r2SCAN+rVV10 gives C4H9ClO2S (space group P21/c) an elastic stiffness constant C46 of -2.0 GPa.